Simulation summary

CaMg2Bi2 in P-3m1
functional: PBEsol
remark: without LO-TO splitting
maximum zone-center phonon frequency (no LO-TO splitting): 234 cm⁻¹

defect chalcopyrite HgGa2S4
functional: PET-OMAD-S (machine-learned potential)
remark: without LO-TO splitting
maximum zone-center phonon frequency (no LO-TO splitting): 355 cm⁻¹